Calculated properties

bare Pt(111), surface Pt atom (bonded to 9 Pt, and to O of the adsorbate; 0.1 Å above the adsorbate-free surface's top heavy atom) beside intact adsorbed MoO2Cl2, coverage 0.94 per nm² by r2SCAN ΔSCF on r2SCAN+rVV10 geometries (remark: its lab check passed, but had no case like this; partly dissociated, with a bond stretched by over 18%) -> core-level Pt 4f7/2 binding energy (from the Fermi level, calibrated to one measured line) 71.23 eV, core-level Pt 4f7/2 binding-energy shift (relative to the substrate's own line) 0.17 eV, initial-state part of the Pt 4f7/2 shift (relative to the substrate's own line) 0.13 eV, final-state (screening) part of the Pt 4f7/2 shift (relative to the substrate's own line) 0.04 eV